rev-vdW-DF2 run on a-SiO₂ with 4.1 surface OH sites per nm², band of the antisymmetric C-H stretch of CH3 bonded to N (mixed with the symmetric C-H stretch of CH3 bonded to C; the lower in wavenumber of 2 such; one mode per cell) at the reacting site after the step O-H* + (O)2Hf(NEtMe)2* → (O)3Hf(NEtMe)* + HNEtMe (earlier: Hf(NEtMe)4 binds at O-H and loses NEtMe as HNEtMe, then the grafted group loses NEtMe as HNEtMe to another O-H), cell area 1.5 nm² (remark: not checked against measurements; one small patch, and a learned potential made the glass; the product may have lower forms) finished: IR intensity per cell with the field normal to the surface = 0.1 km/mol